* the reaction BH2OC(CF3)(CHC(CF3)(O))* → hfac* + BH2* on Rh(100), hfac: hexafluoroacetylacetonate: harmonic transition-state theory on optB88-vdW//rev-vdW-DF2 (remark: the same calculation in rev-vdW-DF2 missed its lab check on barriers) base-10 logarithm of the per-site reverse rate constant in s⁻¹ at 300 °C and unit coverages 2.8, log10 of the reaction probability per gas-surface collision at 300 °C 0.0